Formula  Case  Method  Remark  Activation energy of the vacancy hop relative to Ni's own (barrier difference less binding) [eV]
Ag on Ni's site in amorphous Ni60Nb40  mean over sites  RPBE on r²SCAN geometries  the same calculation in r2SCAN missed its lab check; a learned potential made the glass; only 1 site gave a value; sites were chosen for an easy hop of the host's atom  -0.47